Crystal, Symmetry, Case, Method, Result
Pt7NiGe2Si6, Pm, -1.6% uniaxial strain along [100], LDA, "electronic DOS in a window of about ±0.4 eV centered on the Fermi energy 0.259 states/eV per atom; total energy per atom referenced to zero strain 2.631 meV atom⁻¹; σ (uniaxial, tension positive) -3.549 GPa"
trigonal Si6CGe5, "P3m1, #156", (0001) plane strained biaxially by -1.5%, PBE, electronic DOS in a window of about ±0.4 eV centered on the Fermi energy 0.088 states/eV per atom